First-principles data

Calculations on an O-on-N substitution next to the N vacancy in β-silicon nitride with r2SCAN (remark: O_N–v_N(+4) may not be converged; at or just beyond a band edge in HSE06) yield a trap level E$_{t}$ − E$_{v}$ (4+/2+) of -0.69 eV.